Calculated properties

triclinic C14H18Cl2N2Pd in P-1; r2SCAN+rVV10; bulk-to-shear modulus ratio: 2.16; longitudinal sound velocity vL: 3.29 km s⁻¹; transverse wave speed cT: 1.76 km s⁻¹; Debye sound velocity vD: 1.97 km s⁻¹; Debye temp.: 275 K; minimum lattice contribution to the thermal conductivity: 0.84 W/m·K
monoclinic Na4P4O12·4H2O in P21/c; hybrid DFT (HSE06); calculated energy gap: 7.19 eV
CsH2F in Pmmn; DFT (r2SCAN); band gap Eg neglecting spin-orbit coupling (r2SCAN): 5.46 eV
tetragonal Ag2RbSbSe4 in I-42m; r2SCAN+rVV10; CBM effective mass: 0.20 m0
Ca4TiTa3N8 in R-3m; DFT (r2SCAN); real part ε1 of the complex permittivity for 633 nm light: 5.5; imaginary relative permittivity (2nk) at 633 nm: 3.3
monoclinic Ni4Pt3Zn in C2; DFT (r2SCAN); number of electrons in occupied 3d states per Ni atom: 8.8; occupied Ni 3d band centre relative to EF: -2.01 eV; number of electrons in occupied 5d states per Pt atom: 9.1; occupied Pt 5d band centre relative to EF: -3.73 eV; number of electrons in occupied 3d states per Zn atom: 10; occupied Zn 3d band centre relative to EF: -7.39 eV
rhombohedral Al8HfZr3 in R3m; DFT (r2SCAN); modulus of rigidity (G): 105 GPa; elastic modulus: 246 GPa; transverse contraction ratio: 0.17; density ρ: 5.29 g/cm^3; bulk modulus (K): 123 GPa; universal anisotropy index A^U: 0.01
tetragonal AgCa2In5 in I4/mmm; DFT (r2SCAN); spectral width of the hyperbolic regime: 0.00 eV; average interband dielectric loss factor ε″ over the 800–2500 nm band: 55